{"compound": "RuAl", "space_group": "Pm-3m, #221", "system": "Re randomly substituted for Al, Al-site fraction 24%, overall site fraction 11.8/100", "method": "GGA-PBEsol", "typical Re–Re NN distance [Å]": 2.82, "typical nearest-neighbor distance from Re to Al [Å]": 2.97, "typical nearest-neighbor distance from Re to Ru [Å]": 2.55, "typical Al–Al NN distance [Å]": 2.93, "typical nearest-neighbor distance from Al to Ru [Å]": 2.56, "typical Ru–Ru NN distance [Å]": 2.94}